{"compound": "BeSnAs₂(210)", "space_group": "Pna2₁, no. 33", "method": "r²SCAN", "remark": "may be polar", "surface formation energy [J m⁻²]": 0.78}
{"compound": "AgInSiSe₄(211)", "space_group": "I4̄, no. 82", "method": "r²SCAN", "surface formation energy [J m⁻²]": 0.38}
{"compound": "Sr₄PtBO₃N(111)", "space_group": "P4/nmm, no. 129", "method": "r²SCAN+rVV10", "surface formation energy [J m⁻²]": 0.84}
{"compound": "Ta₅Ga₂Sn(100)", "space_group": "Fmmm, no. 69", "method": "r²SCAN", "surface formation energy [J m⁻²]": 2.02}
{"compound": "Y₂ThSiON₄(110)", "space_group": "Fmm2, no. 42", "method": "r²SCAN", "surface formation energy [J m⁻²]": 1.73}
{"compound": "Tl₃CdCl₅(203̄)", "space_group": "C2/m, no. 12", "method": "r²SCAN+rVV10", "surface formation energy [J m⁻²]": 0.23}
{"compound": "NaLiGd₂Si₄N₈(001)", "space_group": "Pca2₁, no. 29", "method": "r²SCAN", "remark": "may be polar", "surface formation energy [J m⁻²]": 2.06}
{"compound": "Ti₂SiC(101̄1)", "space_group": "P6₃/mmc, no. 194", "method": "r²SCAN+rVV10", "surface formation energy [J m⁻²]": 2.52}
{"compound": "Fe₅Pd₃(111)", "space_group": "C2/m, no. 12", "method": "r²SCAN", "surface formation energy [J m⁻²]": 1.86}
{"compound": "ZnPo", "space_group": "F-43m", "system": "(211) surface", "method": "r²SCAN+rVV10", "surface formation energy [J m⁻²]": 0.49}
{"compound": "WNiPt(100)", "space_group": "Ama2, no. 40", "system": "no spin", "method": "r²SCAN", "surface formation energy [J m⁻²]": 2.29}
{"compound": "Zr₂N(101)", "space_group": "P4₂/mnm, no. 136", "method": "r²SCAN", "surface formation energy [J m⁻²]": 2.31}
{"compound": "Ir₃BeSi₂(0001)", "space_group": "P3̄m1, no. 164", "method": "r²SCAN", "remark": "perhaps lowered by a distortion", "surface formation energy [J m⁻²]": 0.57}
{"compound": "CoAl₃O₆(112̄0)", "space_group": "R3, no. 146", "system": "no spin", "method": "r²SCAN", "remark": "may be polar", "surface formation energy [J m⁻²]": 2.35}
{"compound": "SnO(SO₄)", "space_group": "Pnma, no. 62", "system": "(011) surface", "method": "r²SCAN", "surface formation energy [J m⁻²]": 0.41}
{"compound": "CoNi₂(011̄2)", "space_group": "P3̄m1, no. 164", "method": "r²SCAN", "surface formation energy [J m⁻²]": 2.42}
{"compound": "Hf₃GeSi₅(021)", "space_group": "Cmcm, no. 63", "method": "r²SCAN", "surface formation energy [J m⁻²]": 1.36}
{"compound": "La₁₂RuIr₆(213̄1)", "space_group": "R3̄, no. 148", "method": "r²SCAN", "surface formation energy [J m⁻²]": 0.72}
{"compound": "LaRu₃B₂(101̄0)", "space_group": "P6/mmm, no. 191", "method": "r²SCAN", "surface formation energy [J m⁻²]": 1.97}
{"compound": "K₂CuSbSe₄(100)", "space_group": "I4̄, no. 82", "method": "r²SCAN", "surface formation energy [J m⁻²]": 0.21}
{"compound": "MnAs2", "space_group": "Pnnm", "system": "(101) surface", "method": "r²SCAN", "surface formation energy [J m⁻²]": 0.69}
{"compound": "Lu2SiO5", "space_group": "P21/c", "system": "(10-1) surface", "method": "r²SCAN", "surface formation energy [J m⁻²]": 0.95}
{"compound": "Be₃Se₂S(100)", "space_group": "Imm2, no. 44", "method": "r²SCAN+rVV10", "surface formation energy [J m⁻²]": 0.74}
{"compound": "C", "space_group": "Immm", "system": "(211) surface", "method": "r²SCAN+rVV10", "surface formation energy [J m⁻²]": 0.11, "observed": "C (graphite, P63/mmc): mean surface energy 0.11 J/m² (powder)"}
{"compound": "Sr₂HfSe₄(201)", "space_group": "Pbam, no. 55", "method": "r²SCAN+rVV10", "surface formation energy [J m⁻²]": 0.52}
{"compound": "Ba₄SbI₅(201̄)", "space_group": "C2/m, no. 12", "method": "r²SCAN", "surface formation energy [J m⁻²]": 0.17}
{"compound": "Na₂Ni₃Ge₅(021)", "space_group": "Ibam, no. 72", "system": "no spin", "method": "r²SCAN+rVV10", "surface formation energy [J m⁻²]": 0.96}
{"compound": "CuAu-I ordered InGaAs₂(100)", "method": "r²SCAN", "surface formation energy [J m⁻²]": 0.62}
{"compound": "Sc₂PtGe₆(061)", "space_group": "Cmmm, no. 65", "method": "r²SCAN", "surface formation energy [J m⁻²]": 1.06}
{"compound": "NiAs-type rhodium monotelluride(101̄1)", "method": "r²SCAN", "surface formation energy [J m⁻²]": 0.42}
{"compound": "Pb₂(BF₄)F₃(010)", "space_group": "P1̄, no. 2", "method": "r²SCAN+rVV10", "remark": "perhaps lowered by a distortion", "surface formation energy [J m⁻²]": 0.27}
{"compound": "KBa₆CaBi₃Te₃(21̄1̄3)", "space_group": "R3, no. 146", "method": "r²SCAN+rVV10", "surface formation energy [J m⁻²]": 0.58}